Q: What does r²SCAN give for Hf6VAs2 (P-62m)?
A: The D(E) averaged from about 0.2 eV below to about 0.2 eV above EF is 0.691 states/eV per atom.

Task: estimate the r2SCAN+rVV10 result for a (10-10) slab of Ni2Cu7 (P-31m) (film thickness 15.0 Å).
Answer: D(E) averaged from about 0.2 eV below to about 0.2 eV above EF 0.536 states/eV per atom

Task: estimate the HSE result for a (001) slab of NbNiB2 (Pnma) (film thickness 8.1 Å).
Answer: D(E) averaged from about 0.2 eV below to about 0.2 eV above EF 0.430 states/eV per atom

Q: What does HSE give for the (001) surface of YGeBi (Cmcm) (10.4 Å film)?
A: The D(E) averaged from about 0.2 eV below to about 0.2 eV above EF is 0.366 states/eV per atom.